Computed values

We ran HSEsol+SOC on the (1 1 0) surface of RuPt2Ni2Al5 in P4mm (6.4 Å thick layer) (remark: doubtful) and found that its density of states N(E) averaged over approximately E_F ± 0.2 eV is 0.317 states/eV per atom.

When the (1 1 0) surface of IrPdSi2 in P21/m (8.8 Å thick layer) is calculated with HSE06, the density of states N(E) averaged over approximately E_F ± 0.2 eV is 0.306 states/eV per atom.